First-principles data

Within r2SCAN, α-Ga2O3 in space group R-3c with W on 1.56% of its Ga sites, N(W) = 6.5×10²⁰ cm⁻³ (periodic array of neutral dopants, at the undoped r2SCAN lattice, no spin-orbit coupling) (remark: not checked against measurements) is found to have a band centre of the minority-spin W d states in the conduction band above the VBM of 6.06 eV, an E − E_V at the bottom of the minority-spin W d conduction-band level of 5.91 eV, an upper edge of the minority-spin tungsten d level in the conduction band above the valence-band maximum of 6.22 eV, an electron filling of the minority-spin tungsten d level within the conduction band of 0.0 % and a W weight of the minority-spin W d level in the CB of 60 %.